Calculations on the reaction Ru(PhEt)(chd)* + O* → Ru(cyclo[C(CH2CH2)CHCHCHCHCH])(chd)* + OH* on Ru(10-15) (PhEt: ethylbenzene, chd: 1,3-cyclohexadiene) with RPBE//rev-vdW-DF2 (remark: a bond is so stretched that an adsorbate may be little more than its pieces; the barrier may be far too high, as the path may not begin at the reactant's lowest pose) yield a transition-state energy relative to the separately adsorbed reactants of 2.50 eV.